{"formula": "FeNiB2 (100) surface", "sg": "Pmn21", "case": "thickness t = 9.2 Å", "xc": "PET-OMat-S (machine-learned potential)", "surface energy γ [J/m^2]": 2.80}